{"formula": "monoclinic Al18Co8Mn9Zn", "sg": "C2/m", "xc": "r²SCAN", "density [g/cm³]": 5.55, "energy above competing phases [meV/atom]": 36, "cohesive energy [eV/atom]": 4.07, "states at Fermi level [per eV per atom]": 0.38}
{"formula": "cubic Ca3Ge2Ni6", "sg": "Im-3m", "xc": "r²SCAN", "elongation of the equilibrium shape": 1, "flatness of the equilibrium shape": 1, "mean surface energy of the equilibrium shape [J/m²]": 1.137, "formation energy of a 5 nm particle [eV per atom]": -0.184, "sphericity of the equilibrium shape": 0.94}
{"formula": "triclinic F4NiSn", "sg": "P-1", "xc": "HSE06 (on a learned potential's structures, which DFT didn't relax again where its forces were small, with any size correction from that potential's own relaxations, and in HSE06's lattice)", "migration barrier for F by vacancies along the easiest path, by HSE06 [eV]": 0.43}
{"formula": "orthorhombic SiTe", "sg": "Cmc21", "xc": "r²SCAN", "volume [Å³/atom]": 30.0}
{"formula": "tetragonal Cd2SeTe", "sg": "P-4m2", "case": "selenium-site tin (Sn_Se)", "xc": "the study of a defect (r2SCAN+rVV10, against HSE06's band edges)", "defect's formation energy in mid-gap, under the growth that favours it [eV]": 1.70}
{"formula": "Mg2In2Se5", "sg": "P-3m1", "xc": "r2SCAN+rVV10", "bulk modulus [GPa]": 38}
{"formula": "L12 Ir3V", "xc": "PBEsol", "magnetic moment [μB/atom]": 0.00}
{"formula": "tetragonal BeTe2Zn", "sg": "P-4m2", "xc": "HSE06", "calculated least direct gap [eV]": 2.81, "calculated band gap with spin-orbit coupling [eV]": 2.24}
{"formula": "tetragonal BCuHg2Se4", "sg": "I-4", "xc": "r²SCAN", "density [g/cm³]": 7.32, "energy above competing phases [meV/atom]": 38, "cohesive energy [eV/atom]": 2.85}
{"formula": "cubic Ca2Sn", "sg": "Fm-3m", "xc": "r²SCAN", "volume [Å³/atom]": 35.8}
{"formula": "LiCa2Si3", "sg": "Pnnm", "xc": "r²SCAN", "density [g/cm³]": 2.21, "energy above competing phases [meV/atom]": -11, "cohesive energy [eV/atom]": 3.81, "states at Fermi level [per eV per atom]": 0.17}
{"formula": "cubic Er2S4Zn", "sg": "Fd-3m", "xc": "r2SCAN+rVV10", "density [g/cm³]": 5.51}